Relaxed structures from a DFT study of the aqueous cleavage of the Si-O bond of Si(OH)F2-OSi(OH)3 (a cluster model of SiO2) by F⁻ with NH4⁺; 3 further explicit waters, its parts already together

They can include metastable forms and fragments. Learned potentials proposed many of the starting structures.

The reactants' complex (3 F, 14 H, 1 N, 8 O and 2 Si atoms, singlet), relaxed in B3LYP-D4 in a continuum of water:
28
pbc="F F F"
O 1.807 -0.729 -0.56
Si 0.907 -2.052 -0.25
O 1.75 -3.409 -0.58
O 0.487 -2.198 1.307
O -0.438 -1.972 -1.197
Si -1.911 -1.39 -1.43
O -2.42 -0.372 -0.304
F -2.912 -2.627 -1.603
F -1.972 -0.646 -2.842
F -1.516 -0.728 1.95
N -0.132 1.592 1.98
O -1.294 2.187 -0.601
O 2.578 0.804 1.614
O 0.823 1.205 -2.045
H 1.436 0.005 -1.14
H 2.3 -3.434 -1.378
H -0.282 -1.644 1.634
H -2.095 -0.513 0.674
H -0.286 2.209 2.782
H 0.077 1.644 -1.566
H -1.875 1.397 -0.545
H -0.479 2.044 1.115
H -0.665 0.697 2.1
H -1.851 2.907 -0.936
H 3.184 1.497 1.311
H 1.479 1.901 -2.195
H 0.887 1.381 1.884
H 2.412 0.243 0.821

The products' complex (3 F, 14 H, 1 N, 8 O and 2 Si atoms, singlet), relaxed in B3LYP-D4 in a continuum of water:
28
pbc="F F F"
O 1.642 0.475 -1.61
Si 0.358 -0.217 -2.363
O 0.74 -0.265 -3.958
O 0.126 -1.749 -1.86
O -0.958 0.731 -2.203
Si -0.88 -1.435 1.955
O -1.924 -0.137 2.113
F 0.182 -1.747 3.164
F 0.262 -0.376 1.258
F -2.004 -2.497 2.671
N 0.957 2.405 0.361
O -0.802 -2.368 0.569
O 2.744 -1.016 0.325
O -1.768 1.74 0.181
H 2.168 -0.095 -0.987
H 0.077 -0.595 -4.582
H -0.218 -1.939 -0.948
H -2.791 -0.357 2.485
H 1.311 1.782 -0.397
H -1.916 1.082 0.908
H -1.276 1.045 -1.318
H 1.225 3.377 0.178
H -0.084 2.313 0.388
H -1.378 -3.147 0.566
H 1.935 -0.857 0.853
H 3.46 -0.584 0.816
H 1.35 2.105 1.258
H -2.538 2.328 0.177

An intermediate (3 F, 14 H, 1 N, 8 O and 2 Si atoms, singlet), relaxed in B3LYP-D4 in a continuum of water:
28
pbc="F F F"
O 0.187 -3.12 -1.41
Si -0.524 -1.668 -1.126
O -1.36 -1.308 -2.483
O -1.545 -1.764 0.142
O 0.598 -0.533 -0.813
Si 2.204 -0.251 -0.565
O 2.903 -0.405 0.946
F 1.878 1.389 -0.204
F 2.624 -1.885 -0.944
F 3.101 0.236 -1.845
N -0.875 1.991 0.103
O 1.332 0.161 3.131
O -1.168 0.022 2.127
O -2.523 1.156 -2.137
H 1.157 -3.091 -1.311
H -1.861 -0.458 -2.449
H -1.462 1.75 -0.72
H 3.282 -1.281 1.114
H -1.047 2.963 0.376
H 1.938 0.01 2.366
H -1.107 1.353 0.895
H 0.126 1.86 -0.124
H 1.539 1.055 3.443
H -1.806 0.034 2.856
H -0.265 0.059 2.546
H -1.4 -1.156 0.913
H -2.458 1.735 -2.914
H -3.468 1.144 -1.913

An intermediate (3 F, 14 H, 1 N, 8 O and 2 Si atoms, singlet), relaxed in B3LYP-D4 in a continuum of water:
28
pbc="F F F"
O -0.374 -0.835 2.717
Si -0.248 -1.293 1.134
O 1.109 -2.199 1.003
O -1.539 -2.215 0.691
O -0.183 0.061 0.28
Si -0.99 0.789 -1.053
O -0.477 -0.427 -2.173
F -1.822 1.69 -2.222
F 0.387 1.795 -1.314
F -2.469 -0.016 -0.673
N 2.744 0.554 -0.634
O -1.575 2.177 0.176
O 1.689 -1.863 -1.647
O -1.635 1.627 2.748
H -0.531 -1.504 3.4
H 1.425 -2.291 0.073
H -2.204 -1.691 0.204
H -0.741 -0.252 -3.087
H 1.901 1.133 -0.829
H -1.593 1.949 1.16
H -1.116 2.274 3.25
H 3.575 0.976 -1.06
H 2.572 -0.395 -1.032
H -2.442 2.552 -0.047
H 1.961 -2.458 -2.361
H 0.868 -1.384 -1.96
H 2.883 0.48 0.379
H -1.173 0.766 2.878

An intermediate (3 F, 14 H, 1 N, 8 O and 2 Si atoms, singlet), relaxed in B3LYP-D4 in a continuum of water:
28
pbc="F F F"
O 1.306 1.186 -2.785
Si -0.048 0.549 -2.136
O -1.021 1.82 -1.788
O -0.717 -0.58 -3.083
O 0.276 -0.168 -0.675
Si -0.777 -1.634 0.212
O -0.808 -2.483 -1.316
F -2.145 -0.789 -0.32
F -1.658 -2.801 1.046
F 0.726 -2.32 0.582
N -1.271 2.019 1.066
O -0.678 -0.595 1.638
O 1.585 0.018 2.937
O 2.433 0.574 0.454
H 1.937 0.598 -3.228
H -1.176 2.52 -2.439
H -0.844 -1.435 -2.563
H -0.057 -3.085 -1.414
H -1.27 2.107 0.032
H 2.28 0.372 1.417
H 1.158 0.099 -0.207
H -1.053 1.015 1.324
H -0.56 2.644 1.461
H -1.318 -0.877 2.308
H 0.738 -0.287 2.51
H 1.967 -0.773 3.346
H -2.19 2.285 1.433
H 3.185 0.023 0.186
